* OH-bearing amorphous Al2O3, rearranged, recoil ejection of Al(OH) from the surface, surface-normal impulse toward the vacuum on all of Al(OH), linked to the slab by 3 Al–O bonds, its Al located 1.63 Å below the uppermost atom, 1.11 nm² cell at 0 K: r2SCAN (remark: a learned potential made the glass) mean length of its Al-O bonds to the surface (before the kick) 1.76 Å, Al-O bond length within the group (before the kick) 1.74 Å, O-H bond length within the group (before the kick) 0.97 Å, total Bader charge of the group (before the kick) 1.68 e, Bader charge of the kicked Al (before the kick) 2.47 e, mean Bader charge of the O bonded to it (before the kick) -1.62 e